compound	case	method	remark	reaction energy ΔE for the same dissociation step (most stable product found relative to the isolated reactants, possibly bonded differently than in the equation) [eV]
unmodified (-111) face of monoclinic-phase ZrO2	etch step SF6(g) → F (on 1 Zr) + F (on 2 Zr) + SF4 (on 1 Zr), where the SF4 is held only through its F, with no bond from its S to the surface (SF6 breaking its S-F bond), 1.33 nm² surface cell	RPBE//r2SCAN+rVV10	not checked against measurements	-0.86